First-principles data

* HfTaN2 (Pbcm): r²SCAN electron occupation of the 5d subshell per hafnium atom 2.5, DOS-weighted average of E − EF over occupied Hf 5d states -4.38 eV, electron occupation of the 5d subshell per tantalum atom 3.3, DOS-weighted average of E − EF over occupied Ta 5d states -4.17 eV, electron occupation of the 2p subshell per nitrogen atom 4.1, DOS-weighted average of E − EF over occupied N 2p states -5.77 eV
* Fr2ZnF4 (I4/mmm): r²SCAN electron occupation of the 3d subshell per zinc atom 10, mean energy of the filled zinc 3d states measured from the valence band edge -3.14 eV, electron occupation of the 2p subshell per fluorine atom 5.8, mean energy of the filled fluorine 2p states measured from the valence band edge -1.84 eV